Computed values

Task: estimate the hybrid DFT (HSE06) result for monoclinic Bi1 Rb1 Sb1 [No. 12].
Answer: computed band gap 0.53 eV

Q: What does DFT (r2SCAN) give for triclinic O9 Sc2 Si3 [No. 2]?
A: The static permittivity is 9.1.

Q: What does DFT (r2SCAN) give for cubic Ba2 O6 Ta1 Ti1 [No. 225]?
A: The volume is 13.3 Å³/atom.

Task: estimate the DFT (r2SCAN) result for tetragonal Al1 O4 Pt1 [No. 109].
Answer: volume 9.9 Å³/atom

Q: What does hybrid DFT (HSE06) give for tetragonal Al2 S4 Zn1 [No. 82]?
A: The energy of formation is -1.16 eV/atom.

Q: What does DFT (r2SCAN) give for hexagonal Ga1 Mg2 Zn3 [No. 194]?
A: The net moment is 0.00 μB/atom.

Q: What does AMSET (on r2SCAN's bands) give for NaCl-type BaSe (wavelength: 355, thickness: 2000, diameter: 80, bias: 5, gap: HSE06, bands: semilocal, shift: 0.61) (remark: with an input set by hand)?
A: The mobility of electrons in the photodiode is 22.1 cm²/(V s) and the mobility of holes in the photodiode is 9.5 cm²/(V s).

Q: What does DFT (r2SCAN) give for the orthorhombic Ca1 Ga2 O4(130) surface [No. 62]?
A: The ionization energy is 6.13 eV.

Q: What does an optimally tuned hybrid (PBE-based) give for triclinic Cu1 In3 Se5 [No. 1]?
A: The tuned share of exact exchange at short range is 29.6 % and the spread of the Wannier function that it's tuned on is 2.64 Å².

Task: estimate the hybrid DFT (HSE06) result for alpha-GaO(OH).
Answer: density-of-states mass of the electrons in HSE06 0.32 mₑ, complexity factor of the electrons in HSE06 1, electron mass in HSE06, in the lightest direction 0.30 mₑ, electron mass in HSE06, in the heaviest direction 0.35 mₑ, least vertical distance from the electrons' band to the next, near its edge, in HSE06 2.27 eV and assured complexity factor of the electrons in HSE06 1

Task: estimate the DFT (r2SCAN) result for ScGaNb2O8 [P2].
Answer: volume 11.1 Å³/atom

Task: estimate the hybrid DFT (HSE06) result for monoclinic Al1 Ca1 N3 Ti1 [No. 9].
Answer: energy of formation -1.46 eV/atom